Relaxed structures from a DFT study of interstitial H in amorphous Al-Sn-Zn oxide (Al:Sn:Zn = 1:2:4)

They can include metastable forms and reference structures, such as a clean host or a free molecule. Learned potentials proposed many of the starting structures, and made any amorphous part.

A periodic cell (Al10HO95Sn20Zn40, charge +1), relaxed in HSE06:
166
Lattice="12.6538 0 0 0 12.6538 0 0 0 12.6538" pbc="T T T"
Sn 9.204 4.583 0.054
Zn 12.641 12.279 0.076
O 9.373 6.685 0.167
Sn 3.558 6.096 0.259
Sn 3.444 12.116 0.265
O 8.155 11.883 0.432
Al 12.395 9.328 0.461
O 3.33 1.388 0.738
O 6.628 8.953 0.809
Zn 11.611 6.384 0.886
O 1.461 3.491 0.985
Zn 6.239 1.174 1.06
O 10.957 4.518 1.081
O 3.678 7.997 1.145
O 5.277 12.187 1.149
Sn 9.412 0.602 1.229
O 5.44 2.939 1.333
Sn 12.239 2.94 1.345
O 5.316 5.955 1.273
O 9.411 9.689 1.44
O 2.747 10.685 1.414
O 2.035 5.969 1.499
Sn 8.55 7.939 1.533
O 12.54 10.785 1.469
Zn 6.638 10.869 1.5
O 12.645 0.953 1.575
O 12.221 8.034 1.592
Al 6.16 4.473 1.787
O 7.995 4.471 1.753
Sn 5.331 7.929 2.225
O 7.857 1.233 2.433
O 10.408 2.189 2.387
Zn 3.674 2.308 2.424
Al 1.622 4.574 2.568
O 10.299 12.179 2.673
O 7.129 7.393 2.812
Zn 8.686 3.037 2.884
O 9.674 6.954 2.893
Zn 2.303 7.253 2.971
Sn 12.384 12.16 2.995
O 0.151 3.656 3.121
O 5.045 9.774 3.072
H 10.686 1.677 3.162
Zn 12.486 9.061 3.212
O 3.135 3.963 3.251
Sn 3.097 10.523 3.332
Zn 9.42 10.541 3.257
O 7.304 11.147 3.404
O 6.082 4.669 3.557
Zn 7.919 5.698 3.562
O 1.752 11.997 3.598
O 1.829 9.012 3.74
O 4.16 7.226 3.792
O 1.251 5.822 3.938
Zn 4.356 5.339 4.2
Sn 7.615 0.284 4.326
O 3.35 1.505 4.328
O 11.912 10.694 4.336
O 12.497 0.748 4.577
O 6.238 1.641 4.638
O 8.495 3.89 4.566
O 12.064 7.83 4.622
Al 5.933 10.442 4.613
Zn 12.56 2.751 4.713
O 9.313 9.355 4.723
Sn 10.038 7.473 4.811
O 4.179 11.192 4.912
Zn 6.547 3.505 5.065
O 10.963 5.584 5.104
Al 12.635 6.187 5.056
O 9.32 0.494 5.203
Zn 2.853 3.263 5.202
Sn 1.845 0.582 5.285
O 8.265 6.517 5.297
Zn 4.838 0.612 5.472
O 6.185 8.917 5.483
Zn 1.234 8.524 5.645
Zn 4.304 7.964 5.719
O 6.535 11.849 5.688
O 11.039 2.91 5.766
O 3.717 4.709 5.899
O 1.304 2.4 6.1
Sn 9.689 4.353 6.076
Al 6.958 7.403 6.063
Al 10.176 1.486 6.332
Sn 12.121 11.216 6.276
O 5.479 6.543 6.366
O 1.369 11.735 6.439
O 2.913 8.958 6.579
Zn 9.136 9.697 6.611
O 0.559 6.627 6.67
O 10.104 7.822 6.828
O 3.563 0.543 6.939
O 6.301 3.752 6.916
Zn 3.407 10.978 6.875
O 0.135 9.466 6.968
O 11.474 0.612 7.25
O 9.051 2.575 7.169
O 10.479 10.966 7.376
Sn 4.836 4.976 7.545
Zn 6.737 11.806 7.642
O 7.599 7.675 7.656
O 9.589 5.257 7.786
Zn 11.798 7.938 7.782
Zn 0.135 2.179 7.877
O 5.11 10.588 7.897
Zn 7.224 2.455 7.984
O 7.9 10.286 7.953
Zn 1.554 6.014 8.14
Zn 6.373 9.036 8.249
Zn 1.746 9.173 8.215
Al 9.125 6.94 8.259
O 3.831 3.373 8.439
O 3.416 6.168 8.434
O 6.798 0.731 8.737
Sn 3.312 1.515 8.788
O 1.404 1.083 8.851
O 11.839 3.541 8.872
Zn 9.81 3.43 8.977
O 2.571 10.693 9.04
Sn 10.717 12.256 8.975
O 0.567 8.031 9.253
O 10.212 8.114 9.295
O 5.743 5.492 9.37
Zn 8.961 9.654 9.41
O 7.843 3.459 9.542
O 10.16 1.36 9.607
O 12.31 11.319 9.677
O 4.34 0.131 9.828
O 8.408 6.37 9.845
Sn 4.432 10.661 9.791
O 1.294 5.094 9.889
Zn 4.467 6.963 9.872
Zn 1.411 12.083 9.892
O 5.338 8.749 9.973
Zn 3.065 4.268 10.087
Al 7.292 5.076 10.075
O 9.487 11.32 10.211
Al 6.082 0.289 10.276
Zn 12.313 9.465 10.313
O 6.254 11.226 10.608
O 3.05 2.348 10.73
Sn 12.21 4.376 10.655
Zn 1.124 7.078 10.943
O 10.209 4.171 10.982
Zn 9.492 7.45 11.021
Zn 7.647 2.61 11.261
O 3.087 7.217 11.316
O 8.421 9.165 11.346
Zn 10.633 1.76 11.364
Zn 6.5 9.422 11.499
O 6.157 1.469 11.605
O 12.243 6.105 11.684
O 3.821 10.583 11.685
O 4.01 4.583 11.777
O 7.403 4.578 11.821
O 1.66 12.556 11.838
O 12.352 2.64 11.867
O 0.978 9.013 11.917
O 11.129 9.566 11.91
Zn 4.503 2.712 12.112
Sn 9.513 10.702 12.146
Zn 1.783 2.061 12.182
O 10.692 12.542 12.433
Zn 2.812 9.125 12.477
O 9.114 2.262 12.642

A periodic cell (Al10HO95Sn20Zn40, charge -1), relaxed in r2SCAN:
166
Lattice="12.6538 0 0 0 12.6538 0 0 0 12.6538" pbc="T T T"
Sn 9.293 4.632 0.028
Zn 2.858 9.164 0.001
O 9.528 6.719 0.107
Sn 3.518 12.133 0.226
Zn 0.069 12.176 0.162
Sn 3.561 6.09 0.308
Al 12.294 9.264 0.448
O 8.145 12.066 0.419
O 3.332 1.407 0.709
O 6.143 9.194 0.695
Zn 11.872 6.249 0.763
Zn 6.384 1.173 1.045
O 1.457 3.431 1.006
O 11.08 4.501 1.001
O 5.326 12.24 1.139
Sn 9.492 0.666 1.322
O 5.504 2.92 1.319
O 5.376 5.949 1.259
O 3.643 7.933 1.289
O 9.1 9.751 1.279
Sn 12.23 2.837 1.392
O 2.756 10.735 1.388
Zn 6.754 10.889 1.417
O 1.943 5.962 1.498
O 11.681 7.994 1.524
O 0.126 0.845 1.631
O 12.461 10.643 1.57
O 8.089 4.395 1.703
Al 6.276 4.454 1.717
Sn 9.339 7.865 1.818
Sn 5.491 7.959 2.164
O 10.518 2.148 2.268
Zn 3.754 2.268 2.402
O 7.901 1.328 2.466
Al 1.655 4.524 2.564
O 7.409 7.507 2.561
O 10.241 12.074 2.744
Zn 9.06 3.18 2.911
O 9.814 6.303 3.005
Zn 2.413 7.236 2.993
O 0.173 3.666 3.149
O 5.005 9.736 3.142
Sn 12.29 12.138 3.072
O 3.222 3.948 3.175
Zn 12.142 9.057 3.229
Sn 3.06 10.496 3.315
O 7.253 11.188 3.383
O 6.196 4.706 3.5
Zn 7.915 5.762 3.49
O 10.026 8.837 3.551
O 1.779 8.979 3.633
Zn 9.279 10.6 3.595
O 1.692 11.944 3.631
O 4.313 7.192 3.796
O 1.456 5.723 4.035
Zn 4.424 5.295 4.093
Sn 7.582 0.38 4.278
O 3.324 1.506 4.28
O 11.887 10.684 4.481
O 12.488 0.73 4.649
O 6.201 1.755 4.631
O 8.603 3.873 4.62
O 12.249 7.681 4.614
Al 5.867 10.497 4.59
Zn 12.483 2.697 4.667
Sn 10.189 7.253 4.809
O 4.094 11.208 4.917
Zn 6.639 3.579 5.043
Al 0.163 6.071 5.137
Zn 2.837 3.292 5.162
O 8.265 6.635 5.222
O 9.234 0.487 5.286
Sn 1.833 0.567 5.28
O 11.134 5.457 5.265
H 8.886 10.297 5.275
Zn 4.803 0.712 5.448
Zn 1.216 8.643 5.51
O 6.194 9.005 5.53
O 6.399 11.968 5.597
Zn 4.313 7.939 5.677
O 3.903 4.632 5.822
O 11.13 2.832 5.93
O 1.321 2.423 6.08
Al 7.014 7.492 6.061
Sn 9.757 4.277 6.184
Al 10.173 1.42 6.376
Sn 12.118 11.184 6.407
O 5.549 6.649 6.479
O 2.897 8.917 6.512
O 1.391 11.72 6.491
O 10.178 7.914 6.729
O 0.578 6.506 6.785
Zn 9.11 9.706 6.777
Zn 3.313 10.957 6.823
O 3.543 0.603 6.924
O 6.465 3.9 6.902
O 0.175 9.393 6.982
O 11.467 0.497 7.254
O 9.089 2.542 7.255
Sn 4.895 4.998 7.533
Zn 6.544 11.992 7.502
O 7.756 7.911 7.593
O 10.519 10.826 7.575
Zn 11.899 7.757 7.713
Zn 0.12 2.202 7.817
O 9.554 5.341 7.793
O 5.015 10.659 7.83
O 7.746 10.54 7.888
Zn 7.231 2.54 7.987
Zn 6.305 9.134 8.029
Zn 1.582 5.96 8.248
Zn 1.789 9.079 8.201
Al 9.195 7.041 8.295
O 3.458 6.205 8.376
O 3.95 3.358 8.455
O 6.691 0.841 8.68
Sn 3.248 1.528 8.779
O 11.844 3.575 8.796
O 1.333 1.05 8.852
O 2.527 10.655 9.027
Sn 10.724 12.223 9.044
Zn 9.85 3.418 9.067
O 0.654 7.982 9.288
O 10.458 7.968 9.295
O 5.753 5.493 9.401
O 10.3 1.396 9.608
O 7.879 3.509 9.556
Zn 7.96 10.48 9.715
O 12.276 11.197 9.724
O 4.28 0.121 9.838
O 1.413 4.882 9.822
O 8.351 6.515 9.825
Zn 4.482 6.965 9.845
O 5.35 8.768 9.848
Sn 4.394 10.663 9.756
Zn 1.359 12.011 9.904
Zn 11.851 9.261 10.004
Zn 3.198 4.239 10.118
Al 7.332 5.14 10.084
Al 6.015 0.378 10.227
O 9.394 11.544 10.347
O 6.283 11.297 10.489
Sn 12.305 4.305 10.625
O 3.049 2.322 10.726
O 10.282 4.281 10.919
Zn 1.221 7.223 11.009
Zn 9.408 7.632 11.009
O 8.281 9.288 11.228
Zn 7.664 2.656 11.288
O 3.203 7.22 11.33
Zn 10.673 1.635 11.422
Zn 6.334 9.158 11.517
O 6.139 1.523 11.561
O 12.508 6.022 11.646
O 3.854 10.545 11.669
O 12.391 2.558 11.843
O 4.017 4.544 11.85
O 7.447 4.648 11.82
O 11.089 9.544 11.838
O 1.68 12.501 11.825
Zn 1.762 2.04 12.169
Zn 4.509 2.679 12.151
O 1.038 8.824 12.205
Sn 9.477 10.728 12.206
O 9.142 2.278 12.547
O 10.773 12.502 12.523

A periodic cell (Al10HO95Sn20Zn40, charge -1), relaxed in HSE06:
166
Lattice="12.6538 0 0 0 12.6538 0 0 0 12.6538" pbc="T T T"
Sn 9.287 4.622 0.023
Zn 2.863 9.174 0.012
O 9.535 6.71 0.109
Sn 3.518 12.136 0.236
Zn 0.069 12.179 0.186
Sn 3.582 6.089 0.303
O 8.173 12.047 0.425
Al 12.296 9.264 0.46
O 3.338 1.402 0.703
Zn 11.803 6.257 0.727
O 6.144 9.203 0.706
Zn 6.378 1.19 1.049
O 1.447 3.419 1.024
O 11.06 4.489 0.998
O 5.327 12.254 1.123
Sn 9.497 0.657 1.324
O 5.496 2.93 1.321
O 5.381 5.949 1.256
O 3.665 7.93 1.277
O 9.13 9.732 1.263
Sn 12.224 2.843 1.399
O 2.78 10.747 1.407
Zn 6.749 10.905 1.419
O 1.998 5.941 1.503
O 11.664 7.997 1.521
O 0.118 0.85 1.649
O 12.469 10.637 1.589
O 8.081 4.391 1.691
Al 6.271 4.456 1.722
Sn 9.332 7.864 1.819
O 10.512 2.148 2.247
Sn 5.492 7.966 2.163
Zn 3.731 2.274 2.398
O 7.907 1.308 2.466
O 7.403 7.504 2.532
Al 1.649 4.525 2.567
O 10.255 12.078 2.744
Zn 9.051 3.177 2.902
O 9.804 6.316 3.005
Zn 2.426 7.232 2.986
O 0.159 3.678 3.148
O 5.001 9.731 3.15
Sn 12.296 12.139 3.079
O 3.202 3.938 3.198
Zn 12.112 9.06 3.23
Sn 3.06 10.492 3.326
O 7.252 11.194 3.389
O 6.196 4.703 3.5
Zn 7.905 5.773 3.486
O 10.008 8.831 3.556
O 1.802 8.974 3.643
Zn 9.293 10.609 3.612
O 1.69 11.928 3.648
O 4.327 7.188 3.786
O 1.438 5.736 4.024
Zn 4.422 5.29 4.095
Sn 7.575 0.373 4.277
O 3.311 1.491 4.282
O 11.88 10.699 4.491
O 12.503 0.728 4.643
O 6.205 1.742 4.624
O 8.61 3.882 4.619
O 12.232 7.689 4.613
Al 5.869 10.495 4.59
Zn 12.492 2.69 4.664
Sn 10.175 7.253 4.806
O 4.095 11.204 4.913
Zn 6.649 3.565 5.04
Al 0.15 6.083 5.127
Zn 2.842 3.285 5.172
O 8.252 6.66 5.208
O 9.218 0.502 5.28
Sn 1.831 0.562 5.285
O 11.125 5.468 5.262
H 8.873 10.313 5.288
Zn 4.793 0.696 5.431
Zn 1.216 8.641 5.512
O 6.189 9.005 5.53
O 6.394 11.968 5.594
Zn 4.321 7.948 5.67
O 3.908 4.631 5.829
O 11.12 2.832 5.909
O 1.321 2.413 6.076
Al 7.007 7.496 6.068
Sn 9.764 4.271 6.173
Al 10.172 1.422 6.366
Sn 12.119 11.186 6.407
O 5.545 6.658 6.5
O 2.896 8.918 6.515
O 1.38 11.727 6.49
O 10.174 7.911 6.718
O 0.578 6.506 6.773
Zn 9.107 9.702 6.799
Zn 3.322 10.955 6.825
O 3.534 0.607 6.92
O 6.446 3.885 6.899
O 0.169 9.401 6.977
O 11.463 0.497 7.242
O 9.099 2.547 7.246
Sn 4.898 4.992 7.534
Zn 6.543 11.974 7.502
O 7.761 7.911 7.59
O 10.523 10.847 7.564
Zn 11.899 7.756 7.703
Zn 0.12 2.192 7.825
O 9.551 5.341 7.765
O 5.015 10.654 7.849
O 7.744 10.53 7.914
Zn 7.24 2.54 7.985
Zn 6.312 9.128 8.058
Zn 1.581 5.954 8.242
Zn 1.776 9.099 8.202
Al 9.201 7.037 8.278
O 3.951 3.345 8.448
O 3.461 6.166 8.398
O 6.69 0.837 8.674
Sn 3.249 1.529 8.771
O 11.843 3.567 8.808
O 1.347 1.05 8.851
O 2.54 10.652 9.042
Sn 10.74 12.22 9.037
Zn 9.857 3.409 9.062
O 0.656 7.986 9.291
O 10.459 7.963 9.282
O 5.767 5.49 9.389
O 10.321 1.377 9.61
O 7.889 3.505 9.551
Zn 7.957 10.543 9.743
O 12.288 11.199 9.693
O 4.275 0.128 9.818
O 1.39 4.868 9.813
O 8.36 6.507 9.807
Zn 4.49 6.959 9.847
Sn 4.398 10.671 9.764
O 5.348 8.78 9.866
Zn 1.368 12.013 9.913
Zn 11.849 9.262 10.001
Zn 3.182 4.237 10.108
Al 7.345 5.134 10.068
Al 6 0.393 10.215
O 9.438 11.536 10.355
O 6.27 11.318 10.495
Sn 12.299 4.298 10.628
O 3.043 2.32 10.717
O 10.285 4.27 10.929
Zn 1.219 7.225 11.018
Zn 9.391 7.631 10.996
O 8.293 9.302 11.231
Zn 7.664 2.659 11.284
O 3.207 7.205 11.335
Zn 10.669 1.637 11.429
O 6.133 1.534 11.546
Zn 6.352 9.166 11.528
O 12.512 6.003 11.645
O 3.846 10.57 11.669
O 4.011 4.548 11.842
O 7.463 4.651 11.803
O 11.116 9.568 11.839
O 1.681 12.497 11.844
O 12.389 2.571 11.851
Zn 4.505 2.685 12.14
Zn 1.761 2.037 12.169
O 1.044 8.811 12.234
Sn 9.498 10.725 12.211
O 9.132 2.266 12.548
O 10.775 12.504 12.536

A periodic cell (Al10HO95Sn20Zn40, charge -1), relaxed in r2SCAN:
166
Lattice="12.6538 0 0 0 12.6538 0 0 0 12.6538" pbc="T T T"
Sn 9.147 4.535 0.042
Sn 3.584 6.07 0.237
O 9.356 6.726 0.179
Sn 3.532 12.106 0.186
Al 12.439 9.39 0.251
O 8.096 11.955 0.548
O 3.366 1.384 0.751
Zn 11.536 6.407 0.793
O 6.64 8.934 0.849
Zn 6.357 1.157 0.97
O 1.46 3.425 1.087
O 10.932 4.584 1.069
O 3.702 7.97 1.13
O 5.316 12.198 1.14
O 12.557 10.877 1.187
O 5.495 2.896 1.313
O 5.343 5.934 1.281
Sn 9.419 0.703 1.376
Sn 12.175 2.938 1.424
O 12.231 8.059 1.372
O 2.788 10.692 1.353
O 0.087 0.931 1.48
O 2.079 5.921 1.505
O 9.477 9.716 1.469
Zn 6.67 10.865 1.51
Sn 8.561 7.968 1.569
Al 6.215 4.434 1.747
O 8.038 4.5 1.825
Sn 5.348 7.875 2.244
O 10.484 2.188 2.314
Zn 3.65 2.252 2.436
O 7.827 1.339 2.506
Al 1.642 4.529 2.587
Zn 9 3.16 2.918
O 9.751 7 2.877
O 7.158 7.399 2.89
Sn 12.413 12.099 2.86
O 10.218 12.259 2.916
Zn 2.358 7.207 2.964
Zn 12.477 8.839 3.053
O 5.031 9.708 3.092
O 0.119 3.712 3.196
O 3.15 3.891 3.28
Zn 9.913 10.38 3.324
Sn 3.151 10.549 3.267
O 7.157 11.159 3.396
O 6.07 4.643 3.54
Zn 7.883 5.666 3.581
O 1.889 8.998 3.601
O 1.74 11.929 3.59
O 4.184 7.16 3.814
O 1.341 5.798 3.945
O 11.876 10.443 3.892
Sn 7.478 0.286 4.244
Zn 4.335 5.262 4.209
H 9.928 0.265 4.301
O 3.205 1.441 4.382
O 12.43 0.674 4.505
Zn 12.396 2.624 4.641
O 8.487 3.847 4.6
O 12.136 7.717 4.618
Al 5.932 10.432 4.621
O 6.117 1.625 4.691
O 9.249 9.271 4.723
Sn 10.084 7.427 4.817
O 4.215 11.223 4.891
Zn 6.53 3.482 5.033
O 10.935 5.514 5.038
Al 0.017 6.052 5.031
O 9.341 0.584 5.092
Zn 2.754 3.192 5.235
Sn 1.669 0.458 5.327
O 8.296 6.465 5.318
Zn 1.305 8.934 5.416
Zn 4.707 0.588 5.47
O 6.167 8.912 5.508
Zn 4.289 7.911 5.737
O 6.607 11.829 5.713
O 11.046 2.882 5.918
O 3.629 4.664 5.903
Al 6.972 7.4 6.027
O 1.185 2.327 6.111
Sn 9.666 4.365 6.119
O 5.509 6.493 6.315
O 1.209 11.52 6.402
Al 10.092 1.517 6.464
O 2.943 8.987 6.544
Zn 9.349 9.743 6.585
O 0.395 6.083 6.74
Sn 11.889 10.926 6.689
O 6.249 3.763 6.879
O 10.179 7.799 6.876
O 0.217 9.148 6.917
Zn 3.361 10.964 6.888
O 3.509 0.416 6.981
O 8.915 2.601 7.164
O 11.118 0.597 7.54
Sn 4.781 4.97 7.528
Zn 11.974 7.513 7.558
O 7.632 7.76 7.599
Zn 6.771 11.842 7.627
O 9.602 5.295 7.837
Zn 0.141 2.261 7.874
O 8.099 10.411 7.859
O 5.142 10.602 7.866
Zn 7.121 2.515 8.009
Zn 1.6 5.796 8.12
Zn 1.727 9.042 8.235
Zn 6.413 9.108 8.156
O 3.405 6.313 8.277
Al 9.097 6.988 8.298
O 3.772 3.349 8.442
O 6.774 0.761 8.712
O 1.368 1.004 8.705
Sn 3.265 1.457 8.818
O 11.944 10.916 8.847
O 11.751 3.445 8.945
Zn 9.733 3.546 9.087
O 2.498 10.627 9.056
O 0.467 7.883 9.204
O 5.632 5.452 9.39
O 10.053 8.202 9.388
Sn 10.744 12.528 9.392
Zn 8.789 9.788 9.516
O 7.744 3.513 9.568
O 4.335 0.072 9.848
O 1.339 4.943 9.85
O 8.249 6.408 9.813
Zn 4.434 6.984 9.805
Sn 4.403 10.612 9.76
Zn 1.19 12.038 9.84
O 9.688 1.54 9.944
O 5.371 8.727 9.893
Zn 11.759 9.207 9.901
Al 6.082 0.256 10.245
Zn 3.076 4.17 10.165
Al 7.172 5.078 10.179
O 9.398 11.425 10.313
O 6.319 11.189 10.476
O 12.199 0.257 10.656
Sn 12.207 4.413 10.667
O 3.057 2.269 10.761
O 10.178 4.398 10.937
Zn 8.012 2.2 10.975
Zn 1.137 7.205 10.952
Zn 9.248 7.463 11.062
O 3.115 7.153 11.266
O 8.339 9.252 11.412
O 6.267 1.441 11.544
Zn 10.831 1.697 11.501
Zn 6.388 9.473 11.55
O 12.335 6.143 11.661
O 11.13 9.643 11.739
O 4.077 10.446 11.732
O 1.878 12.477 11.743
O 4.03 4.503 11.813
O 1.09 9.032 11.818
O 12.381 2.774 11.935
O 7.318 4.715 11.916
Zn 4.586 2.655 12.13
Zn 1.792 2.046 12.266
Sn 9.503 10.763 12.257
Zn 2.832 9.156 12.525
Zn 0.04 12.345 12.519
O 9.105 2.339 12.639
O 10.581 12.528 12.64

A periodic cell (Al10HO95Sn20Zn40, charge -1), relaxed in HSE06:
166
Lattice="12.6538 0 0 0 12.6538 0 0 0 12.6538" pbc="T T T"
Sn 9.149 4.524 0.038
Sn 3.59 6.069 0.24
O 9.343 6.726 0.18
Sn 3.541 12.114 0.202
Al 12.43 9.389 0.255
O 8.12 11.948 0.559
O 3.39 1.384 0.761
Zn 11.534 6.402 0.762
O 6.637 8.938 0.848
Zn 6.364 1.164 0.963
O 1.443 3.42 1.086
O 10.928 4.575 1.054
O 3.713 7.964 1.123
O 5.329 12.2 1.116
O 12.565 10.875 1.186
O 5.505 2.904 1.316
O 5.339 5.933 1.282
Sn 9.43 0.697 1.382
Sn 12.168 2.934 1.42
O 12.207 8.059 1.368
O 2.813 10.705 1.37
O 0.071 0.93 1.488
O 2.101 5.906 1.51
O 9.463 9.704 1.462
Zn 6.681 10.869 1.509
Sn 8.563 7.961 1.567
Al 6.217 4.441 1.752
O 8.037 4.497 1.814
Sn 5.348 7.879 2.237
O 10.476 2.193 2.297
Zn 3.659 2.26 2.441
O 7.839 1.32 2.512
Al 1.631 4.522 2.583
Zn 8.981 3.152 2.91
O 9.726 6.999 2.891
O 7.15 7.394 2.858
Sn 12.41 12.093 2.853
O 10.223 12.261 2.914
Zn 2.371 7.188 2.973
Zn 12.484 8.825 3.052
O 5.016 9.696 3.102
O 0.108 3.707 3.186
O 3.13 3.885 3.29
Zn 9.926 10.375 3.312
Sn 3.146 10.539 3.276
O 7.137 11.167 3.4
O 6.075 4.639 3.541
Zn 7.886 5.675 3.577
O 1.897 8.989 3.603
O 1.733 11.909 3.595
O 4.195 7.154 3.808
O 1.319 5.797 3.935
O 11.879 10.44 3.865
Sn 7.473 0.279 4.245
Zn 4.337 5.252 4.202
H 9.916 0.266 4.32
O 3.195 1.428 4.388
O 12.437 0.668 4.483
Zn 12.385 2.614 4.63
O 8.498 3.862 4.599
O 12.116 7.716 4.616
Al 5.923 10.435 4.62
O 6.128 1.619 4.691
O 9.257 9.267 4.716
Sn 10.072 7.426 4.821
O 4.21 11.221 4.881
Zn 6.545 3.478 5.04
Al 0.004 6.06 5.027
O 9.326 0.577 5.097
O 10.928 5.52 5.051
Zn 2.74 3.191 5.242
Sn 1.656 0.457 5.304
O 8.284 6.485 5.315
Zn 1.317 8.937 5.422
Zn 4.702 0.587 5.464
O 6.165 8.917 5.507
Zn 4.298 7.924 5.729
O 6.601 11.831 5.71
O 11.031 2.874 5.903
O 3.662 4.641 5.901
Al 6.967 7.407 6.036
O 1.175 2.312 6.099
Sn 9.672 4.357 6.115
O 5.506 6.51 6.344
O 1.199 11.554 6.41
Al 10.085 1.516 6.468
O 2.946 9.002 6.546
Zn 9.32 9.73 6.577
O 0.407 6.1 6.728
Sn 11.882 10.939 6.675
O 6.247 3.764 6.885
O 10.178 7.8 6.87
O 0.214 9.171 6.907
Zn 3.369 10.984 6.897
O 3.531 0.429 6.997
O 8.915 2.607 7.154
Sn 4.789 4.968 7.53
Zn 11.984 7.529 7.54
O 11.105 0.608 7.551
O 7.636 7.774 7.598
Zn 6.765 11.838 7.63
O 9.598 5.295 7.815
Zn 0.138 2.243 7.883
O 8.097 10.411 7.87
O 5.137 10.605 7.885
Zn 7.129 2.521 8.015
Zn 1.595 5.78 8.121
Zn 1.711 9.083 8.235
Zn 6.412 9.112 8.174
O 3.407 6.278 8.291
Al 9.099 6.988 8.285
O 3.79 3.345 8.443
O 6.769 0.761 8.714
O 1.397 1.032 8.725
Sn 3.29 1.468 8.813
O 11.86 10.894 8.811
O 11.751 3.445 8.95
Zn 9.74 3.557 9.089
O 2.502 10.646 9.075
O 0.469 7.901 9.2
O 5.643 5.447 9.388
O 10.048 8.194 9.386
Sn 10.743 12.519 9.393
Zn 8.825 9.797 9.515
O 7.758 3.51 9.571
O 4.336 0.08 9.842
O 1.325 4.91 9.838
O 8.251 6.401 9.794
Zn 4.436 6.975 9.809
Sn 4.403 10.624 9.769
O 9.702 1.526 9.944
O 5.356 8.737 9.902
Zn 11.746 9.207 9.898
Zn 1.243 12.089 9.879
Al 6.076 0.258 10.243
Zn 3.076 4.168 10.165
Al 7.183 5.073 10.17
O 9.4 11.435 10.329
O 6.301 11.195 10.487
O 12.205 0.216 10.646
Sn 12.208 4.394 10.671
O 3.078 2.27 10.759
O 10.186 4.396 10.946
Zn 8.025 2.188 10.97
Zn 1.136 7.212 10.95
Zn 9.219 7.458 11.056
O 3.115 7.134 11.273
O 8.347 9.259 11.412
O 6.276 1.44 11.537
Zn 10.826 1.683 11.507
Zn 6.399 9.468 11.542
O 12.35 6.119 11.649
O 11.13 9.656 11.742
O 4.041 10.476 11.724
O 4.022 4.509 11.821
O 1.088 9.021 11.841
O 1.887 12.51 11.782
O 12.371 2.768 11.937
O 7.337 4.725 11.905
Zn 4.6 2.667 12.125
Zn 1.814 2.042 12.275
Sn 9.505 10.764 12.259
Zn 2.832 9.167 12.54
Zn 0.034 12.345 12.527
O 9.1 2.335 12.644
O 10.578 12.53 12.642
